First-principles data

crystal	space group	system	functional	∠(Ga–H–Ga) [°]
beta-gallium(III) oxide	C2/m	tin-hydrogen pair (Sn_Ga–H_i), charge 0, at a 6-fold site of Ga, Cs symmetry, atom: the defect's H, with 2 Ga as neighbours	DFT-r2SCAN	108